* neutral complex [CrO3(C2H5NO2)] in water, tetrahedral, singlet, ligand bound by 1 carboxyl O, protonated at amine N; ligand, in any protonation state: glycinate: B3LYP-D4/C-PCM with no outer waters internuclear distance between the most positively charged H and the N bonded to it 1.029 Å, zero-point energy correction 245.2 kJ mol⁻¹, CN(Cr) 4